DFT results

| compound | space group | functional | result |
|---|---|---|---|
| CrNbSi | P6̄2m | GGA-PBEsol | shear modulus 127 GPa; Young's modulus 320 GPa |
| SnTi₄Si₇ | P1̄ | r²SCAN | formation energy -0.42 eV per atom |